Ga5InP3Sb3 (P3m1), under 2 GPa
functional: PBEsol
average volume per atom: 24 Å³ per atom